Crystal & experiment & Method & Remark & Result \\
\hline
amorphous Hf$_{0.8}$Y$_{0.2}$O$_{1.16}$N$_{0.5}$–monolayer WSe$_2$ interface & - & DFT-r2SCAN & a learned potential made the glass; this method failed its lab check & insulator density 8.678 g/cm³; insulator's optical permittivity 4.968 \\
2D heterostructure MoSTe/WSe$_2$ & - & r2SCAN+rVV10 with HSE06 band edges & this method failed a lab check: barrier for holes & hole barrier from the lower sheet into the upper -0.438 eV \\
Ni$_5$Ge$_3$(100)/TaN(10-10) [P-6m2] junction & - & r2SCAN+rVV10 & - & work of separation 2.40 J/m²; shortest distance across 1.88 Å; contact potential -0.60 eV \\
CaCN$_2$(01-12) covered by BP(110) & - & r2SCAN+rVV10 with HSE06 band edges & - & valence offset (film less substrate) 2.55 eV; conduction offset (film less substrate) -0.36 eV \\
GaN(0001) contacted by Ti & Ti on GaN: Schottky barrier for electrons 0.57 eV ((0001) face, laterally homogeneous, image-force corrected, I/V), Schottky barrier for holes 2.3 eV (chemically cleaned, air-exposed surface, SXPS) & r2SCAN with HSE06 band edges & this method failed its lab check & electron barrier 0.59 eV; hole barrier 2.57 eV \\
LiB$_3$O$_5$(100) covered by Ca$_2$Al$_2$O$_5$(010) & - & r2SCAN+rVV10 with HSE06 band edges & - & valence offset (film less substrate) 1.42 eV; conduction offset (film less substrate) -1.71 eV \\
P63/mmc YSF(10-10) on F-43m ZnSe(110) & - & r2SCAN+rVV10 with HSE06 band edges & - & valence offset (film less substrate) -0.73 eV; conduction offset (film less substrate) 0.46 eV \\
amorphous Si$_3$N$_4$–4H-SiC interface & - & dielectric-dependent PBE0 & a learned potential made the glass & calculated insulator gap 4.655 eV \\